- monoclinic SnSi3Ge2N8 [Pm, monoclinic]: MACE-MPA-0+D3(BJ) (machine-learned potential) energy of formation -0.6 eV/atom
- monoclinic AlCu [C2/m, monoclinic]: DFT (PBEsol) energy of formation -0.1 eV/atom; vs expt.: AlCu (η2, C2/m): formation enthalpy = -39.9 kJ/mol
- hexagonal MoSeTe [P63mc, hexagonal], 2D slab, 1 layer: PET-OMat-S+D3(BJ) (machine-learned potential) energy of formation -0.3 eV/atom
- monoclinic AgAl6 [C2/m, monoclinic]: MACE-MPA-0 (machine-learned potential) energy of formation 0.0 eV/atom